Computed values

## orthorhombic V4NiGa(100) surface (Cmmm), 5.9 Å thin film
r2SCAN+rVV10 results
E_surf: 2.80 J m-2

## rhombohedral Cs5CuSb2(10-10) surface (R-3m), 9.2 Å thin film
MACE-MPA-0+D3(BJ) (machine-learned potential) results
E_surf: 0.27 J m-2